formula	system	method	remark	result
amorphous Si3N4 with 4.3 NH2 and 4.3 NH per nm²	surface N atom (bonded to 2 H and Si, and to Ga of the adsorbate; 0.9 Å below the adsorbate-free surface's top heavy atom) beside intact adsorbed GaMe3, coverage 0.86 per nm²	r²SCAN on r²SCAN+rVV10 geometries	one small patch, and a learned potential made the glass; the surface is metastable, as it has a lower form	net Bader charge of the nitrogen atom in the ground state -1.57 e; Q<sub>Bader</sub> of N (final state, incl. core-hole charge) -1.45 e
hydroxylated α-cristobalite SiO<sub>2</sub>(101) (single silanols, 4.9 OH/nm²)	N atom (in C6H17N3Sn; bonded to 2 C and Sn; accepting an H bond from O; one of 3 alike) of the adsorbed product of the step O-Sn(NMe2)3* + H → O-Sn(NMe2)2(NMeCH2)* + H2 (earlier: Sn(NMe2)4 binds at O-H and loses NMe2 as HNMe2), 0.61 nm⁻² coverage	r²SCAN on r²SCAN+rVV10 geometries	the product may have lower forms; less sure, as electrons probably drifted into a level that the hole pulls down	Q<sub>Bader</sub> of N (final state, incl. core-hole charge) -1.17 e; ΔN<sub>Bader</sub> of the adsorbate (core-hole state minus ground state, overestimates charge transfer) 0.13
bare AlN(10-10)	N atom (in C2H6N; bonded to 2 C, and to Al of the surface) of reacted SiMe2(NMe2)2 (split into C4H12NSi (on Al and N) and C2H6N (on Al)), coverage 1.08 per nm²	r²SCAN on r²SCAN+rVV10 geometries	other products may be lower	net Bader charge of the nitrogen atom in the ground state -1.46 e; Q<sub>Bader</sub> of N (final state, incl. core-hole charge) -1.29 e; ΔN<sub>Bader</sub> of the adsorbate (core-hole state minus ground state, overestimates charge transfer) 0.16
hexagonal GaN	Ir at an interstitial site (Ir<sub>i</sub>), q = +1	r²SCAN	-	net atomic charge from Bader analysis for one N atom 1.8 Å from the center of the defect -1.16 e; N Bader charge (mean of 2 atoms, 2.2 Å from defect centre) -1.55 e; Ga Bader charge (mean of 2 atoms, 2.3 Å from defect centre) 1.43 e; net atomic charge from Bader analysis for one Ga atom 2.6 Å from the center of the defect 1.62 e; net atomic charge from Bader analysis for one Ga atom 2.7 Å from the center of the defect 1.61 e; Ga Bader charge (mean of 2 atoms, 2.8 Å from defect centre) 1.62 e